amorphous In-Ga-O with In:Ga = 1:5, Ga atom (bonded to 5 O; 2.74 Å from the defect) at interstitial H (charge +1; as a hydroxyl; nearest metals Ga at 2.3 Å, Ga at 2.5 Å, Ga at 2.7 Å, In at 2.9 Å and In at 3.1 Å) | r²SCAN (remark: such values missed their lab check; a learned potential made the glass) | C_Q(⁷¹Ga): 12.5 MHz | quadrupolar asymmetry: 0.88
Ti2N (space group P42/mnm), mode I cleavage on (101), anti-rutile-type structure, cut between atomic planes 1.05 Å apart, with Ti outermost on both sides | r²SCAN (remark: r2SCAN probably overstates the clean faces' magnetism) | largest local moment μ_max for a cleavage gap opened by 1.4 Å without relaxation: 0.35 μB | largest local moment μ_max for a cleavage gap opened by 1.9 Å without relaxation: 0.79 μB | largest local moment μ_max for a cleavage gap opened by 2.6 Å without relaxation: 0.87 μB | largest local moment μ_max for a cleavage gap opened by 3.6 Å without relaxation: 0.92 μB | largest local moment μ_max in the unrelaxed, widely separated halves: 0.95 μB